Computed values

Within r²SCAN on HSE06 geometries, Al on B's site next to N on B's site in h-BN (P63/mmc) (at the measured lattice, charge +1, spin 1/2, about C1 symmetry, nucleus: B with 3 N at 1.43 to 1.47 Å, 2.48 Å from the atom with the most spin) (remark: in a test radical the isotropic part was over 25% off the all-electron value) is found to have an isotropic ¹¹B hyperfine coupling a of -2.88 MHz and an axial ¹¹B hyperfine coupling b (A∥ = a + 2b) of -0.74 MHz.